According to r2SCAN+rVV10//rev-vdW-DF2, the decomposition of adsorbed Ru(hfac)(CO)2 to adsorbed Ru(CO)2 and adsorbed hexafluoroacetylacetonate on Ru(0001) (hfac: hexafluoroacetylacetonate) (remark: this method puts whole depositions too far uphill) has a reaction energy (each species adsorbed separately) of -0.05 eV.
According to rev-vdW-DF2, H2O* + I* → HI* + OH* on Si-terminated RhSi(011) (MnP-type, b < a < c) (remark: not checked against measurements) has a reaction energy (each species adsorbed separately) of 0.40 eV.
At the rev-vdW-DF2//r2SCAN+rVV10 level, the reaction N-H* + SiMe3(NMe2) → N-SiMe3* + HNMe2 (SiMe3(NMe2) = (dimethylamino)trimethylsilane) on amorphous Si3N4 slab terminated by F (4.3 per nm²) and NH (4.3 per nm²) (in-plane cell area 1.16 nm²) (remark: not checked against measurements; its edge-sharing tetrahedra may be unusually reactive; one patch of a glass that a learned potential made; the slab has a lower form) shows a reaction energy (from the separated reactants to the adsorbed products) of -0.86 eV, a reaction energy (from the separated reactants to the separated products) of -0.46 eV and a desorption energy of the gaseous product of 0.39 eV.
At the optB88-vdW//rev-vdW-DF2 level, the reaction Al(N(CH3)2)(CH3)* → Al(CH3)* + N(CH3)2* on W(110) (remark: this method puts whole depositions too far uphill) shows a reaction energy (each species adsorbed separately) of -0.17 eV.
According to rev-vdW-DF2, the reaction AlH2(Cp)* → AlH(Cp)* + H* on Al-terminated Al3Ta(110) (remark: this method puts whole depositions too far uphill) has a reaction energy (each species adsorbed separately) of 0.76 eV.
At the rev-vdW-DF2 level, the elementary step RhO(CH2CHCHCH2)* + * → RhO* + CH2CHCHCH2* on Rh(211) (remark: this method puts whole depositions too far uphill) shows a reaction energy (each species adsorbed separately) of -0.46 eV.
At the optB88-vdW//r2SCAN+rVV10 level, the reaction O-H* + MoO2Cl2 → O-MoO2Cl* + HCl at a full inhibitor layer of butylphosphonic acid (bound by BuPO3H2 + OH* → PC4H10O3* + H2O; 0.7 per nm²) on methylated amorphous SiO2 (a model of SiOCH), with 2.8 Si-CH3 and 1.4 OH per nm² (1.45 nm² cell) (remark: not checked against measurements; one patch of a glass that a learned potential made; the separated products may be too high; the slab may have a lower form) shows a reaction energy (from the separated reactants to the separated products) of 0.37 eV.
According to optB88-vdW//rev-vdW-DF2, the reaction hfac* + HCOOH* → Hhfac* + HCOO* on Cu(111) (Hhfac: hexafluoroacetylacetone (enol), hfac: hexafluoroacetylacetonate) (remark: not checked against measurements) has a reaction energy (each species adsorbed separately) of -0.28 eV.
According to r2SCAN+rVV10, the reaction [C4H10O3P]H* + Hf(NMe2)4 → [C4H10O3P]Hf(NMe2)3* + HNMe2 (Hf(NMe2)4 = tetrakis(dimethylamido)hafnium) at a full inhibitor layer of butylphosphonic acid (bound by BuPO3H2 + OH* → PC4H10O3* + H2O; 3.4 per nm²) on amorphous TiO2 with 4.1 OH per nm² (1.46 nm² cell) (remark: not checked against measurements; one patch of a glass that a learned potential made) has a reaction energy (from the separated reactants to the adsorbed products) of -2.05 eV.
At the RPBE//r2SCAN+rVV10 level, the reaction NH2* + H* → NH3(g) (recombinative desorption) at two neighbouring top atoms (Ga-NH2 and Ga-H) on otherwise H-terminated GaN(0001) slab with its in-plane lattice constants strained by +1.5% (three-quarters of the surface atoms H-terminated, A = 1.08 nm² per cell) (remark: not checked against measurements) shows a reaction energy (to the separated products) of 1.84 eV, a reaction energy (to the adsorbed products, before desorption) of 0.64 eV and a desorption energy of the gaseous product of 1.19 eV.
According to rev-vdW-DF2, the reaction H2* + Cl* → HCl* + H* on Si-terminated TiSi(210) (axes b < c < a) (remark: not checked against measurements) has a reaction energy (each species adsorbed separately) of 1.13 eV.
According to RPBE//rev-vdW-DF2, the bond scission of adsorbed CH2CHCH that gives CHCHCH* and H* on molybdenum (110) (remark: not checked against measurements) has a reaction energy (each species adsorbed separately) of -0.35 eV.
At the RPBE//rev-vdW-DF2 level, the reaction CHOH* → HCO* + H* on Si-terminated CoSi2(111) (remark: not checked against measurements) shows a reaction energy (each species adsorbed separately) of -0.43 eV.
At the r2SCAN+rVV10//rev-vdW-DF2 level, SiO_ads → O_ads + Si_ads on IrAl(110), Al/Ir-terminated (remark: not checked against measurements; a pose that displaces a surface atom is lower) shows a reaction energy (each species adsorbed separately) of 0.23 eV.
According to optB88-vdW//rev-vdW-DF2, the reaction SiBrN(CH3)2* → N(CH3)2* + SiBr* on Si-terminated tetragonal MoSi2(112) (remark: not checked against measurements; the surface itself rearranges) has a reaction energy (each species adsorbed separately) of 0.08 eV.
According to r2SCAN+rVV10//rev-vdW-DF2, the reaction AlH(CH3)2* + ScI3* → AlH(CH3)2I* + ScI2* on the Al/Sc-terminated Al3Sc(111) surface (remark: this method puts whole depositions too far uphill) has a reaction energy (each species adsorbed separately) of 1.01 eV.
According to r2SCAN+rVV10//rev-vdW-DF2, the elementary step CH2CO* + * → CH2* + CO* on Ir(111) (remark: not checked against measurements) has a reaction energy (each species adsorbed separately) of -0.82 eV.
According to rev-vdW-DF2//r2SCAN+rVV10, the reaction Cl* + H* → HCl(g) (recombinative desorption) at neighbouring atoms of two dimers in one row (Si-Cl and Si-H) on otherwise clean Si(001)-2x1, the first atom's dimer partner being one As atom (in-plane supercell area 2.36 nm²) (remark: not checked against measurements) has a reaction energy (to the separated products) of 2.74 eV, a reaction energy (to the adsorbed products, before desorption) of 2.77 eV and a desorption energy of the gaseous product of -0.03 eV.
At the RPBE//rev-vdW-DF2 level, the reaction Ti(N(CH3)2)2Cp(NH)* → Ti(N(CH3)2)Cp(NH)* + N(CH3)2* on N/Ti-terminated TiN(100) (remark: this method puts whole depositions too far uphill) shows a reaction energy (each species adsorbed separately) of -1.13 eV.
At the HSE06-D3(BJ)//r2SCAN+rVV10 level, the reaction H* + H* → H2(g) (recombinative desorption; both atoms leave one Ge atom) with both atoms from the first of two neighbouring top atoms that aren't dimerised (GeH-H and GeH-H) on H-covered Si(001)-2×1, with its top layer of Ge (2.36 nm² cell) (remark: not checked against measurements) shows a reaction energy (to the separated products) of 0.97 eV and a reaction energy (to the adsorbed products, before desorption) of 1.11 eV.
According to RPBE//r2SCAN+rVV10, the etch step (*Si)2(*SiF)Si• + ClF3(g) → (*Si)2(*SiF)SiF + ClF2(g) (the dangling bond taking F from ClF3) on Si(100)-(2×1), with one F on each dimer atom (1.18 nm² cell) (remark: not checked against measurements; a structure isn't fully relaxed; other bonds change too) has a reaction energy (from the separated reactants to the separated products) of -3.48 eV and a desorption energy of the gaseous product of 1.48 eV.
At the rev-vdW-DF2//r2SCAN+rVV10 level, the reaction SiMe2(nBu)(NMe2) → SiMe2(nBu)* + NMe2* (SiMe2(nBu)(NMe2) = butyl(dimethylamino)dimethylsilane) on amorphous Al2O3 with 7.2 OH/nm² (in-plane cell area 2.22 nm²) (remark: not checked against measurements; one patch of a glass that a learned potential made; the slab has a lower form) shows a reaction energy (from the separated reactants to the adsorbed products) of 0.10 eV.
At the optB88-vdW//rev-vdW-DF2 level, the fragmentation of surface-bound SiH3SiH into surface-bound SiH3 and SiH on the Si-terminated (021) plane of C49-type TiSi2 (a shortest, b longest) (remark: not checked against measurements) shows a reaction energy (each species adsorbed separately) of -0.69 eV.
At the PBE0-D3(BJ) on r2SCAN+rVV10 geometries level, the reaction Si-CH3 + HF → Si-F + CH4 of one molecule with one Si-CH3 bond in amorphous organosilicate dielectric (SiCOH) averaging 0.33 methyl groups per silicon atom (simulated as Si30C10O55H30) (attack at the Si of one SiO3C1 unit, 1.84 Å bond taken as typical, leaving C attached to 3 H and 1 Si at 111°, 111° and 111° to this bond) (remark: the same calculation in r2SCAN+rVV10 missed its lab check on reaction energies; the glass is a bond-switching model) shows a reaction energy (from the free gas and the empty glass, with the by-product removed to the gas, negative if favourable) of -1.35 eV.